Task: estimate the r²SCAN+rVV10 result for the (110) surface of MgSc2Fe [P4/mmm] (4.4 Å film).
Answer: near-Fermi-level density of states (DOS, window half-width ≈ 0.2 eV) 1.208 states/eV per atom, DOS spin polarization near EF -36.73 % and largest atomic spin magnetic moment 2.498 μB

Q: What does r2SCAN give for the (10-10) surface of C14 HfFe2 [P63/mmc] (4.2 Å film)?
A: The near-Fermi-level density of states (DOS, window half-width ≈ 0.2 eV) is 0.909 states/eV per atom, the DOS spin polarization near EF is -28.87 % and the largest atomic spin magnetic moment is 2.934 μB.

Q: What does HSE06 give for a film with its surfaces parallel to the (001) planes of Ti3Ni (t ≈ 8 Å, outermost Ni atoms replaced with Cu)?
A: The near-Fermi-level density of states (DOS, window half-width ≈ 0.2 eV) is 0.883 states/eV per atom.

Q: What does HSE06 give for Mg3La3Pd2In [P-62m]?
A: The near-Fermi-level density of states (DOS, window half-width ≈ 0.2 eV) is 0.512 states/eV per atom.

Task: estimate the LDA result for the (101) surface of bct Sn [I4/mmm] (12.8 Å film).
Answer: near-Fermi-level density of states (DOS, window half-width ≈ 0.2 eV) 0.622 states/eV per atom

Q: What does r2SCAN give for RuPt(110) [P4/mmm, no. 123] (5.7 Å thick)?
A: The near-Fermi-level density of states (DOS, window half-width ≈ 0.2 eV) is 1.308 states/eV per atom.

Q: What does PBEsol give for La4N2O [R-3m]?
A: The near-Fermi-level density of states (DOS, window half-width ≈ 0.2 eV) is 0.625 states/eV per atom, the Voigt–Reuss–Hill shear modulus is 21.14 GPa, the modulus of elasticity (Hill average) is 57.35 GPa, the second-order elastic constant C11 is 141.7 GPa, the second-order elastic constant C12 is 53.55 GPa and the second-order elastic constant C13 is 34.18 GPa.

Q: What does PBEsol give for a film with its surfaces parallel to the (001) planes of ZrTa8Nb2 (≈7-Å-thick layer with the outermost Ta substituted by Hf, indices in the ordered crystal's lattice basis)?
A: The near-Fermi-level density of states (DOS, window half-width ≈ 0.2 eV) is 1.231 states/eV per atom.

Task: estimate the WC result for hcp Ti(10-11) (19.8 Å thick).
Answer: near-Fermi-level density of states (DOS, window half-width ≈ 0.2 eV) 1.409 states/eV per atom

Q: What does rev-vdW-DF2 give for Ca3AgIn2(110) [P4/mmm, no. 123] (7.8 Å thick) (remark: doubtful)?
A: The near-Fermi-level density of states (DOS, window half-width ≈ 0.2 eV) is 0.646 states/eV per atom.

Task: estimate the PBEsol result for a film with its surfaces parallel to the (101) planes of Sr2BiF2 (≈8-Å-thick layer with the outermost F substituted by Cl, indices in the ordered crystal's lattice basis).
Answer: near-Fermi-level density of states (DOS, window half-width ≈ 0.2 eV) 0.310 states/eV per atom

Task: estimate the PBEsol result for zircon-type DyAsO4(110) (5.0 Å thick).
Answer: near-Fermi-level density of states (DOS, window half-width ≈ 0.2 eV) 1.316 states/eV per atom, DOS spin polarization near EF -100 % and largest atomic spin magnetic moment 4.811 μB

Task: estimate the r2SCAN result for TiNb2Zn6 [P6/mmm, no. 191].
Answer: near-Fermi-level density of states (DOS, window half-width ≈ 0.2 eV) 0.481 states/eV per atom

Q: What does optB88-vdW give for Sc2HfZn6(10-10) [P6/mmm, no. 191] (6.4 Å thick)?
A: The near-Fermi-level density of states (DOS, window half-width ≈ 0.2 eV) is 1.123 states/eV per atom.

Task: estimate the HSE06 result for Ti2In [P63/mmc].
Answer: near-Fermi-level density of states (DOS, window half-width ≈ 0.2 eV) 0.729 states/eV per atom

Task: estimate the HISS result for ordered Zr2Ge0.5Si0.5(101) [P4/mcc, no. 124] (6.2 Å thick).
Answer: near-Fermi-level density of states (DOS, window half-width ≈ 0.2 eV) 0.534 states/eV per atom

Q: What does rev-vdW-DF2 give for Hf2N(10-10) [P-3m1, no. 164] (16.7 Å thick)?
A: The near-Fermi-level density of states (DOS, window half-width ≈ 0.2 eV) is 0.922 states/eV per atom.

Q: What does r2SCAN give for SrRuRhSi2(100) [I-4m2, no. 119] (6.2 Å thick)?
A: The near-Fermi-level density of states (DOS, window half-width ≈ 0.2 eV) is 0.559 states/eV per atom.

Q: What does r2SCAN give for RuH [Fm-3m]?
A: The near-Fermi-level density of states (DOS, window half-width ≈ 0.2 eV) is 0.556 states/eV per atom and the average Fermi velocity is 6.194 10⁵ m/s.

Q: What does TASK give for IrNiGe2(110) [Pmc2_1, no. 26] (9.1 Å thick)?
A: The near-Fermi-level density of states (DOS, window half-width ≈ 0.2 eV) is 0.417 states/eV per atom.

Task: estimate the r2SCAN result for GdPtP(11-20) [P-6m2, no. 187] (8.2 Å thick).
Answer: near-Fermi-level density of states (DOS, window half-width ≈ 0.2 eV) 0.296 states/eV per atom, DOS spin polarization near EF 14.80 % and largest atomic spin magnetic moment 6.815 μB

Task: estimate the HSE06 result for the (100) surface of Zr6MoRh [I4/mmm] (7.0 Å film).
Answer: near-Fermi-level density of states (DOS, window half-width ≈ 0.2 eV) 0.603 states/eV per atom

Q: What does PBEsol give for a film with its surfaces parallel to the (10-11) planes of Fe4Ni (t_film ≈ 8 Å, surface ∥ parent {733}_cubic)?
A: The near-Fermi-level density of states (DOS, window half-width ≈ 0.2 eV) is 1.112 states/eV per atom, the DOS spin polarization near EF is -44.88 % and the largest atomic spin magnetic moment is 2.790 μB.

Q: What does r²SCAN+rVV10 give for the (0001) surface of Cu3Ge [P63/mmc] (12.5 Å film)?
A: The near-Fermi-level density of states (DOS, window half-width ≈ 0.2 eV) is 0.285 states/eV per atom.

Q: What does r²SCAN+rVV10 give for CaZn2GaAl(100) [Imm2, no. 44] (8.1 Å thick) (remark: doubtful)?
A: The near-Fermi-level density of states (DOS, window half-width ≈ 0.2 eV) is 0.359 states/eV per atom.

Task: estimate the HSE06 result for the (110) surface of CsCl-type LaTl [Pm-3m] (13.9 Å film).
Answer: near-Fermi-level density of states (DOS, window half-width ≈ 0.2 eV) 0.609 states/eV per atom

Q: What does PBEsol give for PtAgCu5Al(11-20) [R3m, no. 160] (8.3 Å thick)?
A: The near-Fermi-level density of states (DOS, window half-width ≈ 0.2 eV) is 0.414 states/eV per atom.

Task: estimate the MS-PBEl result for a (010) film of Ca6Pd5Ag (about 15 Å thick ({110} on the underlying cubic axes), with Sr for the outermost Ca).
Answer: near-Fermi-level density of states (DOS, window half-width ≈ 0.2 eV) 0.310 states/eV per atom

Q: What does HISS give for RhZnSn(110) [F-43m, no. 216] (10.7 Å thick) (remark: doubtful)?
A: The near-Fermi-level density of states (DOS, window half-width ≈ 0.2 eV) is 0.377 states/eV per atom.

Q: What does HSE12 give for TiNi2Cu(110) [P4/mmm, no. 123] (6.4 Å thick)?
A: The near-Fermi-level density of states (DOS, window half-width ≈ 0.2 eV) is 0.327 states/eV per atom.

Q: What does HSEsol+SOC give for Mg8Bi(101) [I4/mmm, no. 139] (12.1 Å thick)?
A: The near-Fermi-level density of states (DOS, window half-width ≈ 0.2 eV) is 0.416 states/eV per atom.

Q: What does HSE06 give for Hf2PdP2 [P6_3/mmc, no. 194]?
A: The near-Fermi-level density of states (DOS, window half-width ≈ 0.2 eV) is 0.149 states/eV per atom.